First-principles data

Formula & Case & Functional & Remark & Result \\
\hline
amorphous indium-gallium oxide (3:1 In:Ga) & O atom (bonded to 3 In and 1 Ga at 1.86 to 2.30 Å), melt-quench model no. 4, without defects & r²SCAN & such values missed their lab check; a learned potential made the glass & C_Q (e²qQ/h) of ¹⁷O -2.29 MHz; η (EFG) 0.20 \\
amorphous indium-zinc oxide (1:1 In:Zn) & O atom (bonded to 2 In and 2 Zn; 2.90 Å from the defect) at an O vacancy holding two H (charge 0; as two H on metals; the missing O was bonded to 4 In; nearest metals In at 2.1 Å, In at 2.2 Å, In at 2.2 Å, In at 2.3 Å and Zn at 3.5 Å) & r²SCAN & such values missed their lab check; a learned potential made the glass; the sign means little, as η is near 1 & C_Q (e²qQ/h) of ¹⁷O 3.64 MHz; η (EFG) 0.91 \\
amorphous phase of In-Ga-Zn-O with 3:1:1 cation stoichiometry & O atom (bonded to 2 In and 1 Ga; 3.92 Å from the defect) at interstitial H (charge +1; as a hydroxyl; nearest metals In at 2.6 Å, In at 2.6 Å, In at 3.0 Å, Ga at 3.2 Å and In at 3.8 Å) & HSE06 on r²SCAN geometries & such values missed their lab check; a learned potential made the glass & C_Q (e²qQ/h) of ¹⁷O 4.57 MHz \\
amorphous phase of In-Ga-Zn-O with 2:1:2 cation stoichiometry & O atom (bonded to 2 In and 1 Zn; 3.75 Å from the defect) at an O vacancy holding two H (charge +2; as one H on metal and a hydroxyl; the missing O was bonded to 2 In, 1 Ga and 1 Zn; nearest metals Zn at 1.9 Å, In at 2.2 Å, Ga at 2.4 Å, In at 2.6 Å and Zn at 3.2 Å) & HSE06 on r²SCAN geometries & such values missed their lab check; a learned potential made the glass & C_Q (e²qQ/h) of ¹⁷O 5.30 MHz \\
amorphous phase of In-Ga-Zn-O with 10:1:1 cation stoichiometry & O atom (bonded to 2 In and 1 Ga; 3.04 Å from the defect) at an O vacancy (charge 0; the missing O was bonded to 2 In and 1 Zn; nearest metals In at 1.7 Å, In at 1.9 Å, Zn at 2.1 Å, In at 3.4 Å and In at 3.5 Å) & r²SCAN & such values missed their lab check; a learned potential made the glass; it may ionize in a larger cell & C_Q (e²qQ/h) of ¹⁷O 3.86 MHz; η (EFG) 0.69 \\
amorphous phase of In-Ga-Zn-O with 1:1:2 cation stoichiometry & O atom (bonded to 1 In and 3 Zn; 3.91 Å from the defect) at interstitial H (charge -1; as H on metal; nearest metals Ga at 1.6 Å, Zn at 2.1 Å, Ga at 2.6 Å, Zn at 2.7 Å and Ga at 3.1 Å) & r²SCAN & such values missed their lab check; a learned potential made the glass; usually not the lowest form at this charge & C_Q (e²qQ/h) of ¹⁷O 2.25 MHz; η (EFG) 0.65 \\
amorphous In-Ga-Zn oxide (In:Ga:Zn = 4:1:1) & O atom (bonded to 3 In and 1 Zn; 2.80 Å from the defect) at an O vacancy (charge +2; the missing O was bonded to 3 In and 1 Zn; nearest metals In at 2.3 Å, In at 2.4 Å, In at 2.4 Å, Zn at 2.7 Å and Ga at 3.6 Å) & r²SCAN & such values missed their lab check; a learned potential made the glass; includes a lasting rearrangement of the glass & C_Q (e²qQ/h) of ¹⁷O -3.86 MHz; η (EFG) 0.36 \\
amorphous In-Ga-Zn oxide (In:Ga:Zn = 4:2:3) & O atom (bonded to 2 In and 2 Ga at 1.92 to 2.39 Å), defect-free, quenched sample 4 & r²SCAN with semicore states & such values missed their lab check; a learned potential made the glass & C_Q (e²qQ/h) of ¹⁷O 2.39 MHz \\
amorphous form of In2O3 & O atom (bonded to 3 In at 2.08 to 2.20 Å), melt-quench model no. 3, without defects & LAK on r²SCAN geometries & such values missed their lab check; a learned potential made the glass & C_Q (e²qQ/h) of ¹⁷O 5.26 MHz \\
amorphous gallium-zinc oxide (1:1 Ga:Zn) & O atom (bonded to 3 Ga at 1.81 to 1.93 Å), melt-quench model no. 1, without defects & r²SCAN with semicore states & such values missed their lab check; a learned potential made the glass & C_Q (e²qQ/h) of ¹⁷O 5.30 MHz \\
amorphous InGaZnO4 of low density (5.24 g/cm³) & O atom (bonded to 1 In, 1 Ga and 1 Zn; 3.27 Å from the defect) at an O vacancy (charge 0; the missing O was bonded to 1 In, 1 Ga and 1 Zn; nearest metals Ga at 1.5 Å, Zn at 1.7 Å, In at 2.3 Å, Zn at 3.0 Å and Zn at 3.2 Å) & HSE06 on r²SCAN geometries & such values missed their lab check; a learned potential made the glass; the structure isn't a minimum in HSE06 & C_Q (e²qQ/h) of ¹⁷O 5.21 MHz \\
amorphous In-Zn oxide (In:Zn = 1:5) & O atom (bonded to 1 In and 3 Zn; 3.83 Å from the defect) at interstitial H (charge +1; as a hydroxyl; nearest metals Zn at 2.4 Å, Zn at 2.5 Å, Zn at 2.5 Å, Zn at 2.6 Å and Zn at 2.7 Å) & LAK on r²SCAN geometries & such values missed their lab check; a learned potential made the glass; includes a lasting rearrangement of the glass & C_Q (e²qQ/h) of ¹⁷O 1.44 MHz \\
amorphous phase of In-Ga-Zn-O with 1:3:2 cation stoichiometry & O atom (bonded to 1 In and 3 Zn at 1.97 to 2.12 Å), melt-quench model no. 1, without defects & LAK on r²SCAN geometries & such values missed their lab check; a learned potential made the glass & C_Q (e²qQ/h) of ¹⁷O 1.31 MHz \\
amorphous gallium-zinc oxide (1:5 Ga:Zn) & O atom (bonded to 2 Ga and 1 Zn; 3.38 Å from the defect) at an O vacancy (charge +2; the missing O was bonded to 1 Ga and 3 Zn; nearest metals Zn at 2.3 Å, Zn at 2.4 Å, Ga at 2.7 Å, Zn at 2.7 Å and Zn at 3.2 Å) & LAK on r²SCAN geometries & such values missed their lab check; a learned potential made the glass & C_Q (e²qQ/h) of ¹⁷O 5.12 MHz \\
amorphous phase of In-Ga-Zn-O with 5:1:3 cation stoichiometry & O atom (bonded to 3 In; to 4 In without the defect; 3.58 Å from the defect) at an O vacancy holding one H (charge -1; as H on metal; the missing O was bonded to 3 In and 1 Zn; nearest metals In at 1.9 Å, Zn at 2.3 Å, In at 2.3 Å, In at 2.5 Å and In at 3.7 Å) & LAK on r²SCAN geometries & such values missed their lab check; a learned potential made the glass; it may ionize in a larger cell; metals trap two of the electrons, and in HSE06 such forms are almost never as stable as charge +1; the sign means little, as η is near 1 & C_Q (e²qQ/h) of ¹⁷O 3.56 MHz \\
amorphous indium-zinc oxide (1:3 In:Zn) & O atom (bonded to 4 Zn at 1.99 to 2.13 Å), melt-quench model no. 1, without defects & r²SCAN with semicore states & such values missed their lab check; a learned potential made the glass; the sign means little, as η is near 1 & C_Q (e²qQ/h) of ¹⁷O 2.69 MHz \\
amorphous In-Zn oxide (In:Zn = 2:1) & O atom (bonded to 1 In and 3 Zn at 1.92 to 2.14 Å), defect-free, quenched sample 2 & HSE06 on r²SCAN geometries & such values missed their lab check; a learned potential made the glass & C_Q (e²qQ/h) of ¹⁷O 1.45 MHz \\
amorphous Ga2O3 & O atom (bonded to 3 Ga; 3.62 Å from the defect) at interstitial H (charge -1; as a hydroxyl; nearest metals Ga at 2.5 Å, Ga at 2.5 Å, Ga at 2.6 Å, Ga at 2.7 Å and Ga at 2.7 Å) & HSE06 on r²SCAN geometries & such values missed their lab check; a learned potential made the glass; metals trap two of the electrons, and in HSE06 such forms are almost never as stable as charge +1; includes a lasting rearrangement of the glass & C_Q (e²qQ/h) of ¹⁷O 5.84 MHz \\
amorphous phase of In-Ga-Zn-O with 5:1:6 cation stoichiometry & O atom (bonded to 1 In and 3 Zn at 1.92 to 2.12 Å), melt-quench model no. 4, without defects & r²SCAN with semicore states & such values missed their lab check; a learned potential made the glass & C_Q (e²qQ/h) of ¹⁷O -2.36 MHz \\
amorphous phase of In-Ga-Zn-O with 2:1:1 cation stoichiometry & O atom (neighbours Zn at 1.89 Å (which has 3 O), Zn at 1.99 Å (4 O), In at 2.16 Å (4 O), In at 2.28 Å (6 O); 2.69 Å from the defect) at an O vacancy (charge 0; the missing O was bonded to 2 In and 2 Zn; nearest metals Zn at 1.6 Å, In at 1.9 Å, In at 2.2 Å, Zn at 2.4 Å and In at 3.5 Å) & HSE06 on r²SCAN geometries & such values missed their lab check; a learned potential made the glass & C_Q (e²qQ/h) of ¹⁷O 2.10 MHz; η (EFG) 0.53 \\
amorphous gallium-zinc oxide (5:1 Ga:Zn) & O atom (bonded to 3 Ga; 2.48 Å from the defect) at an O vacancy (charge 0; the missing O was bonded to 3 Ga; nearest metals Ga at 1.6 Å, Ga at 1.6 Å, Ga at 2.3 Å, Ga at 3.3 Å and Ga at 3.7 Å) & r²SCAN & such values missed their lab check; a learned potential made the glass & C_Q (e²qQ/h) of ¹⁷O 5.11 MHz; η (EFG) 0.81 \\
amorphous phase of In-Ga-Zn-O with 2:2:1 cation stoichiometry & O atom (of a hydroxyl; neighbours Ga at 1.92 Å (which has 5 O), Zn at 2.00 Å (4 O); H at 0.995 Å; 1.0 Å from the defect) at interstitial H (charge +1; as a hydroxyl; nearest metals Ga at 2.3 Å, Zn at 2.5 Å, Zn at 2.9 Å, In at 3.0 Å and In at 3.1 Å) & LAK on r²SCAN geometries & such values missed their lab check; a learned potential made the glass & C_Q (e²qQ/h) of ¹⁷O 5.75 MHz; η (EFG) 0.51 \\
amorphous gallium-zinc oxide (1:2 Ga:Zn) & O atom (bonded to 1 Ga and 3 Zn; 3.22 Å from the defect) at interstitial H (charge +1; as a hydroxyl; nearest metals Ga at 2.4 Å, Zn at 2.5 Å, Zn at 2.6 Å, Ga at 2.8 Å and Zn at 3.1 Å) & r²SCAN & such values missed their lab check; a learned potential made the glass & C_Q (e²qQ/h) of ¹⁷O 2.29 MHz; η (EFG) 0.80 \\
amorphous In-Ga-Zn oxide (In:Ga:Zn = 3:1:2) & O atom (bonded to 2 In and 2 Zn at 1.91 to 2.29 Å), defect-free, quenched sample 4 & r²SCAN & such values missed their lab check; a learned potential made the glass; the sign means little, as η is near 1 & C_Q (e²qQ/h) of ¹⁷O 1.82 MHz; η (EFG) 0.96 \\